{"compound": "the gas-phase reaction [B(SMe)3]2 → 2 B(SMe)3", "method": "ωB97M-V//PBE0-D3(BJ)", "remark": "not checked against measurements; the dimer is a loose pair", "dissociation enthalpy at 298 K [kJ mol⁻¹]": 36.3, "Gibbs free energy of reaction at 298 K and 1 bar [kJ mol⁻¹]": -17, "Gibbs free energy of reaction at 500 K and 1 bar [kJ mol⁻¹]": -57, "Gibbs free energy of reaction at 700 K and 1 bar [kJ mol⁻¹]": -96}
{"compound": "gas-phase reaction Sc2Br6 → 2 ScBr3", "method": "ωB97M-V//PBE0-D3(BJ)", "remark": "not checked against measurements", "enthalpy of dissociation at 298 K [kJ mol⁻¹]": 189.0}
{"compound": "gas-phase reaction [BH2F]2 → 2 BH2F", "method": "r2SCAN-D4//PBE0-D3(BJ)", "remark": "not checked against measurements", "dissociation enthalpy at 298 K [kJ mol⁻¹]": 84.6}
{"compound": "gas-phase reaction Ta2F10 → 2 TaF5", "method": "rev-vdW-DF2//PBE0-D3(BJ)", "remark": "not checked against measurements", "enthalpy of dissociation at 298 K [kJ mol⁻¹]": 79.8}
{"compound": "the gas-phase reaction W2Br10 → 2 WBr5", "method": "rev-vdW-DF2//PBE0-D3(BJ)", "remark": "not checked against measurements; spin-orbit coupling is treated only roughly; a ground state's spin is unsure", "enthalpy of dissociation at 298 K [kJ mol⁻¹]": 50.3}
{"compound": "gas-phase reaction [Zn(NCO)2]2 → 2 Zn(NCO)2", "method": "PBE0-D3(BJ)", "remark": "not checked against measurements", "dissociation enthalpy at 298 K [kJ mol⁻¹]": 112.2, "molar reaction entropy Δ_rS_m at 298 K and 1 bar [J/(mol K)]": 175}
{"compound": "gas-phase reaction [InH2(SH)]2 → 2 InH2(SH)", "method": "ωB97M(2)//PBE0-D3(BJ)", "remark": "not checked against measurements", "dissociation enthalpy at 298 K [kJ mol⁻¹]": 141.0}
{"compound": "gas-phase reaction [BMe2I]2 → 2 BMe2I", "method": "PBE0-D3(BJ)", "remark": "not checked against measurements", "dissociation enthalpy at 298 K [kJ mol⁻¹]": 17.0, "molar reaction entropy Δ_rS_m at 298 K and 1 bar [J/(mol K)]": 210}
{"compound": "the gas-phase reaction [Ti(NEtMe)4]2 → 2 Ti(NEtMe)4", "method": "ωB97M-V//PBE0-D3(BJ)", "remark": "not checked against measurements; the dimer is a loose pair", "dissociation enthalpy at 298 K [kJ mol⁻¹]": 35.8, "Gibbs free energy of reaction at 298 K and 1 bar [kJ mol⁻¹]": -26, "Gibbs free energy of reaction at 500 K and 1 bar [kJ mol⁻¹]": -72, "Gibbs free energy of reaction at 700 K and 1 bar [kJ mol⁻¹]": -118}
{"compound": "gas-phase reaction [Ti(vinyl)4]2 → 2 Ti(vinyl)4", "method": "r2SCAN-D4//PBE0-D3(BJ)", "remark": "not checked against measurements", "dissociation enthalpy at 298 K [kJ mol⁻¹]": 30.1}
{"compound": "gas-phase reaction [La(SiH3)3]2 → 2 La(SiH3)3", "method": "ωB97M(2)//PBE0-D3(BJ)", "remark": "not checked against measurements; a species has a lower, rearranged form", "dissociation enthalpy at 298 K [kJ mol⁻¹]": 357.9}
{"compound": "gas-phase reaction [Cu(Me-amd)]2 → 2 Cu(Me-amd)", "system": "Me-amd: N,N'-dimethylacetamidinato", "method": "ωB97M(2)//PBE0-D3(BJ)", "remark": "not checked against measurements", "dissociation enthalpy at 298 K [kJ mol⁻¹]": 447.9}
{"compound": "gas-phase reaction [SnI2]2 → 2 SnI2", "method": "ωB97M-V//PBE0-D3(BJ)", "dissociation enthalpy at 298 K [kJ mol⁻¹]": 106.9, "Gibbs free energy of reaction at 298 K and 1 bar [kJ mol⁻¹]": 53, "Gibbs free energy of reaction at 500 K and 1 bar [kJ mol⁻¹]": 13, "Gibbs free energy of reaction at 700 K and 1 bar [kJ mol⁻¹]": -28}
{"compound": "gas-phase reaction [Y(OiPr)3]2 → 2 Y(OiPr)3", "method": "r2SCAN-D4//PBE0-D3(BJ)", "remark": "not checked against measurements", "dissociation enthalpy at 298 K [kJ mol⁻¹]": 279.5}
{"compound": "gas-phase reaction [Sr(NEtMe)2]2 → 2 Sr(NEtMe)2", "method": "r2SCAN-D4//PBE0-D3(BJ)", "remark": "not checked against measurements", "dissociation enthalpy at 298 K [kJ mol⁻¹]": 236.9}
{"compound": "gas-phase reaction [B(vinyl)Cl2]2 → 2 B(vinyl)Cl2", "method": "CCSD(T)//PBE0-D3(BJ)", "remark": "not checked against measurements; the dimer is a loose pair", "dissociation enthalpy at 298 K [kJ mol⁻¹]": 14.6}
{"compound": "gas-phase reaction [In(OH)3]2 → 2 In(OH)3", "method": "r2SCAN-D4//PBE0-D3(BJ)", "remark": "not checked against measurements", "dissociation enthalpy at 298 K [kJ mol⁻¹]": 204.4}
{"compound": "gas-phase reaction [GaH2(OMe)]2 → 2 GaH2(OMe)", "method": "CCSD(T)//PBE0-D3(BJ)", "remark": "not checked against measurements", "dissociation enthalpy at 298 K [kJ mol⁻¹]": 193.6}
{"compound": "the gas-phase reaction [Rh(CO)4]2 → 2 Rh(CO)4", "method": "ωB97M-V//PBE0-D3(BJ)", "remark": "not checked against measurements; unsure, as CCSD(T) disagrees; the dimer is a loose pair", "dissociation enthalpy at 298 K [kJ mol⁻¹]": 156.7, "Gibbs free energy of reaction at 298 K and 1 bar [kJ mol⁻¹]": 98, "Gibbs free energy of reaction at 500 K and 1 bar [kJ mol⁻¹]": 54, "Gibbs free energy of reaction at 700 K and 1 bar [kJ mol⁻¹]": 12}
{"compound": "gas-phase reaction Al2(CH3CH2CH2CH2)2(CH3)4 → 2 Al(CH3CH2CH2CH2)(CH3)2", "method": "r2SCAN+rVV10//PBE0-D3(BJ)", "remark": "not checked against measurements", "enthalpy of dissociation at 298 K [kJ mol⁻¹]": 91.6}
{"compound": "gas-phase reaction [Zn(OiPr)2]2 → 2 Zn(OiPr)2", "method": "ωB97M-V//PBE0-D3(BJ)", "remark": "not checked against measurements", "dissociation enthalpy at 298 K [kJ mol⁻¹]": 178.9, "Gibbs free energy of reaction at 298 K and 1 bar [kJ mol⁻¹]": 119, "Gibbs free energy of reaction at 500 K and 1 bar [kJ mol⁻¹]": 76, "Gibbs free energy of reaction at 700 K and 1 bar [kJ mol⁻¹]": 32}
{"compound": "the gas-phase reaction [ZnF2]2 → 2 ZnF2", "method": "CCSD(T)//PBE0-D3(BJ)", "remark": "not checked against measurements", "dissociation enthalpy at 298 K [kJ mol⁻¹]": 141.9}
{"compound": "gas-phase reaction [Pb(NEt2)2]2 → 2 Pb(NEt2)2", "method": "ωB97M-V//PBE0-D3(BJ)", "remark": "not checked against measurements", "dissociation enthalpy at 298 K [kJ mol⁻¹]": 151.2, "Gibbs free energy of reaction at 298 K and 1 bar [kJ mol⁻¹]": 83, "Gibbs free energy of reaction at 500 K and 1 bar [kJ mol⁻¹]": 36, "Gibbs free energy of reaction at 700 K and 1 bar [kJ mol⁻¹]": -10}
{"compound": "the gas-phase reaction [B(OSiMe3)3]2 → 2 B(OSiMe3)3", "method": "ωB97M-V//PBE0-D3(BJ)", "remark": "not checked against measurements; the dimer is a loose pair", "dissociation enthalpy at 298 K [kJ mol⁻¹]": 36.1, "Gibbs free energy of reaction at 298 K and 1 bar [kJ mol⁻¹]": -27, "Gibbs free energy of reaction at 500 K and 1 bar [kJ mol⁻¹]": -72, "Gibbs free energy of reaction at 700 K and 1 bar [kJ mol⁻¹]": -118}
{"compound": "gas-phase reaction [La(OH)3]2 → 2 La(OH)3", "method": "CCSD(T)//PBE0-D3(BJ)", "remark": "not checked against measurements", "dissociation enthalpy at 298 K [kJ mol⁻¹]": 230.4}
{"compound": "gas-phase reaction Nb2Cl10 → 2 NbCl5", "method": "CCSD(T)//PBE0-D3(BJ)", "remark": "not checked against measurements", "enthalpy of dissociation at 298 K [kJ mol⁻¹]": 62.2}
{"compound": "the gas-phase reaction [AlMe2F]2 → 2 AlMe2F", "method": "ωB97M-V//PBE0-D3(BJ)", "dissociation enthalpy at 298 K [kJ mol⁻¹]": 183.6, "Gibbs free energy of reaction at 298 K and 1 bar [kJ mol⁻¹]": 120, "Gibbs free energy of reaction at 500 K and 1 bar [kJ mol⁻¹]": 76, "Gibbs free energy of reaction at 700 K and 1 bar [kJ mol⁻¹]": 33}
{"compound": "the gas-phase reaction [Ti(NMe2)4]2 → 2 Ti(NMe2)4", "method": "r2SCAN-D4//PBE0-D3(BJ)", "remark": "not checked against measurements; the dimer is a loose pair", "dissociation enthalpy at 298 K [kJ mol⁻¹]": 23.5}
{"compound": "gas-phase reaction Hf2Br8 → 2 HfBr4", "method": "rev-vdW-DF2//PBE0-D3(BJ)", "remark": "not checked against measurements", "enthalpy of dissociation at 298 K [kJ mol⁻¹]": 11.3}
{"compound": "gas-phase reaction [Be(NH2)2]2 → 2 Be(NH2)2", "method": "PBE0-D3(BJ)", "remark": "not checked against measurements", "dissociation enthalpy at 298 K [kJ mol⁻¹]": 211.7, "molar reaction entropy Δ_rS_m at 298 K and 1 bar [J/(mol K)]": 170}
{"compound": "gas-phase reaction [GeEt2]2 → 2 GeEt2", "method": "PBE0-D3(BJ)", "remark": "not checked against measurements", "dissociation enthalpy at 298 K [kJ mol⁻¹]": 174.7, "molar reaction entropy Δ_rS_m at 298 K and 1 bar [J/(mol K)]": 195}
{"compound": "gas-phase reaction [Li(OMe)]2 → 2 Li(OMe)", "method": "ωB97M(2)//PBE0-D3(BJ)", "remark": "not checked against measurements", "dissociation enthalpy at 298 K [kJ mol⁻¹]": 235.3}